Computed values

* Ag9 Cu1 (C2/m, no. 12): DFT (r2SCAN) atomic volume 16.8 Å³/atom